Crystal  Space group  Functional  Result
orthorhombic Bi₂In₉Ba₃  #71  DFT-r2SCAN  Fermi-level density of states g(E_F) in the presence of SOC 0.42 per eV per atom
tetragonal ZnIr₄Sc₅  #123  DFT-r2SCAN  Fermi-level density of states g(E_F) in the presence of SOC 0.20 per eV per atom; cohesive energy with SOC 5.69 eV atom⁻¹
hexagonal SnIrEr  #189  DFT-r2SCAN  Fermi-level density of states g(E_F) in the presence of SOC 0.60 per eV per atom
Hf6Co23  Fm-3m  DFT-r2SCAN  Fermi-level density of states g(E_F) in the presence of SOC 0.69 per eV per atom; cohesive energy with SOC 5.13 eV atom⁻¹
Au2InGaSe4  I-4  r2SCAN+rVV10  Fermi-level density of states g(E_F) in the presence of SOC 0.007 per eV per atom
Ta2W5Mo5  C2/m  DFT-r2SCAN  Fermi-level density of states g(E_F) in the presence of SOC 0.42 per eV per atom
cubic PtRhMg₂  #225  DFT-r2SCAN  Fermi-level density of states g(E_F) in the presence of SOC 0.33 per eV per atom; cohesive energy with SOC 4.17 eV atom⁻¹
tetragonal PtRh₄Fe₅  #123  DFT-r2SCAN  Fermi-level density of states g(E_F) in the presence of SOC 0.78 per eV per atom; cohesive energy with SOC 5.14 eV atom⁻¹
Ag3Sn  Pm-3m  DFT-r2SCAN  Fermi-level density of states g(E_F) in the presence of SOC 0.30 per eV per atom
tetragonal BiPd₁₂Sc₃  #123  DFT-r2SCAN  Fermi-level density of states g(E_F) in the presence of SOC 0.43 per eV per atom
tetragonal Ir₃NbHf₄  #139  DFT-r2SCAN  Fermi-level density of states g(E_F) in the presence of SOC 0.41 per eV per atom; cohesive energy with SOC 7.01 eV atom⁻¹
monoclinic Ga₃Ta₄Y₂N₃  #15  DFT-r2SCAN  Fermi-level density of states g(E_F) in the presence of SOC 0.31 per eV per atom